DFT results

At the AM05 level, AgAs2Sn2 (space group #166) (remark: doubtful: it includes the strain energy of another functional's geometry) shows a formation energy of 0.0 eV per atom. At the PBE level, CrHfCN (space group P4/mmm) shows a formation energy of -0.7 eV per atom. At the PBEsol level, RbCs3BrICl2 (space group P4/mmm) shows a formation energy of -1.9 eV per atom. At the PET-OMat-S (machine-learned potential) level, ordered Sn0.125Si0.875C (space group #156) shows a formation energy of -0.1 eV per atom. At the PBEsol level, Cd4Hg2S3Se3 (space group #156) shows a formation energy of -0.5 eV per atom. At the PBEsol level, indium monoselenide (InSe) (space group #186) shows a formation energy of -0.3 eV per atom. When InSe (rhombohedral, R3m) is measured, the formation enthalpy is -118 kJ/mol (298 K). At the PET-OMat-S (machine-learned potential) level, ScInN2 (space group Pmmn) shows a formation energy of -0.8 eV per atom. At the PET-OMat-S (machine-learned potential) level, CuI3Li2 (space group #164) shows a formation energy of -0.9 eV per atom. According to PET-MAD-S 1.6 (machine-learned potential), Cl3Mg2PSn (space group #123) has a formation energy of -1.2 eV per atom. According to LAK, In3NSb2 (space group #156) (remark: doubtful: it includes the strain energy of another functional's geometry) has a formation energy of 0.1 eV per atom. According to LDA, CuGeO4Zn2 (space group #160) (remark: doubtful: it includes the strain energy of another functional's geometry) has a formation energy of -1.2 eV per atom. According to rev-vdW-DF2, HfNi4Sc (space group #216) (remark: doubtful: it includes the strain energy of another functional's geometry) has a formation energy of -0.5 eV per atom. According to MACE-MPA-0 (machine-learned potential), magnesium germanium nitride (MgGeN2) (space group #156) has a formation energy of -0.4 eV per atom. According to r2SCAN, α-calcium fluoride has a formation energy of -4.2 eV per atom. Experiment gives CaF2 (Fm-3m) a formation enthalpy of -1225.9 kJ/mol (298 K). At the PBEsol level, Co3Ge2 (space group P-6m2) shows a formation energy of -0.2 eV per atom. At the PBE level, ordered InAs0.75P0.25 (space group #215) shows a formation energy of -0.2 eV per atom. At the PBE level, Cd2PbSe3 (space group #119) shows a formation energy of -0.5 eV per atom. According to rev-vdW-DF2, AgCl2Li (space group #123) has a formation energy of -1.2 eV per atom. At the AM05 level, Ca3MgF8 (space group Cmmm) shows a formation energy of -3.9 eV per atom. At the LDA level, C2CuFe7 (space group #123) shows a formation energy of 0.2 eV per atom. According to LDA, Nb3S4Se4V (space group #164) (remark: doubtful: it includes the strain energy of another functional's geometry) has a formation energy of -1.0 eV per atom. According to PBE+D3, Cs2Au4CdS4 (space group Ibam) (remark: doubtful: it includes the strain energy of another functional's geometry) has a formation energy of -0.7 eV per atom. According to PBE, BC3MnSc3 (space group #8) has a formation energy of -0.5 eV per atom. According to PBE, zinc-blende niobium nitride has a formation energy of -0.9 eV per atom. In experiments on NbN (phase not stated), the formation enthalpy is -235.1 kJ/mol (298 K).